Computed values

Ti2InZn in P4/mmm | rVV10 | mean atomic volume: 17.5 Å^3/atom
AgInTe<sub>2</sub> in I-42m, biaxially strained by -1% in the (110) plane | GGA-PBEsol | lowest optical phonon frequency at Γ (imaginary shown as negative): 22.77 cm-1
Rb<sub>2</sub>Li<sub>2</sub>SeTe in P4mm | GGA-PBEsol | mean atomic volume: 28.7 Å^3/atom
Nb<sub>2</sub>In in I4/mmm | r²SCAN+SOC | mean atomic volume: 19.3 Å^3/atom
CdI2-type SiS<sub>2</sub> in P-3m1, uniaxially strained by -0.5% along [11-20] | r²SCAN+D3(BJ) | lowest optical phonon frequency at Γ (imaginary shown as negative): 241.0 cm-1 | orientation-averaged phonon thermal conductivity at room temperature: 26.72 W/m·K | κ<sub>ph</sub>(300 K) perpendicular to the c axis: 38.62 W/m·K | c-axis κ<sub>lat</sub> at room temperature: 2.918 W/m·K | average lattice thermal conductivity of the isotopically pure crystal at room temperature: 27.11 W/m·K
K<sub>2</sub>Na<sub>2</sub>MgZn<sub>3</sub>P<sub>4</sub> in Fmm2 | r²SCAN (remark: without LO-TO splitting) | highest-frequency Γ mode without LO–TO splitting: 342 cm-1
Al2PAs in Pmn21 | PET-OMAD-S (machine-learned potential) (remark: without LO-TO splitting) | highest-frequency Γ mode without LO–TO splitting: 423 cm-1
Ca2RuNi2 in Immm | AM05 | mean atomic volume: 18.1 Å^3/atom
WAlN<sub>2</sub> in P3m1 | HISS+SOC | electronic DOS in a window of about ±0.2 eV centered on the Fermi energy: 0.447 states/eV per atom | mean Fermi velocity ⟨v<sub>F</sub>⟩: 2.724 10⁵ m/s
AlNbO<sub>4</sub> in P2/c | DFT-LDA | theoretical bandgap energy: 3.18 eV
half-Heusler VCoSb, under 2.5 GPa | r²SCAN (remark: doubtful) | net spin moment: 0.33 μB/atom; vs expt.: VCoSb (C1_b half-Heusler, F-43m) at ambient pressure: saturation moment per atom = 0.06 μB
SrCaMgN<sub>6</sub>C<sub>6</sub>O<sub>6</sub> in R3 | HSE | B<sub>0</sub>: 70 GPa
Sc<sub>2</sub>AlN<sub>3</sub> in Immm, under 10 GPa | GGA-PBEsol | lattice constant a: 3.021 Å | lattice parameter b: 4.352 Å | lattice parameter c: 9.038 Å | mass per unit volume: 4.441 g cm⁻³ | nearest-neighbor distance averaged over all atoms: 2.099 Å | d<sub>min</sub>(N–first shell): 2.063 Å
Rb<sub>2</sub>Au<sub>2</sub>SeS in Amm2 | optB88-vdW | excess enthalpy over a mechanical mixture of Cmcm RbAuS and Cmcm RbAuSe: 2.389 meV per atom
CdMg<sub>2</sub>SO<sub>2</sub> in Cm | AM05 (remark: doubtful: it includes the strain energy of another functional's geometry) | excess enthalpy over a mechanical mixture of P3m1 CdMg<sub>2</sub>O<sub>3</sub> and P3m1 CdMg<sub>2</sub>S<sub>3</sub>: 54.65 meV per atom
CsKZn<sub>2</sub>P<sub>2</sub> in P-3m1 | GGA-PBEsol | mean atomic volume: 25.6 Å^3/atom